Simulation summary

| crystal | symmetry | functional | result |
|---|---|---|---|
| CsKNH5 | Cm | DFT (PBEsol) | mean distance from Cs to its 10 nearest neighbours 3.077 Å; mean distance from K to its 10 nearest neighbours 2.970 Å |
| orthorhombic Sn$_{2}$Cd$_{2}$RbCs$_{3}$Te$_{8}$ | P222 | hybrid DFT (HSE06) | mean distance from Cs to its 10 nearest neighbours 3.916 Å |
| CsRb3Cd2Sn2Te8 | P222 | hybrid DFT (HSE06) | mean distance from Cs to its 10 nearest neighbours 3.870 Å |